Computed values

When Si: silicon with 1 P added and 3 Si removed, in charge state +1, structure 4105fe is calculated with PBEsol, the relative energy (starting structure = 0) is -0.87 eV.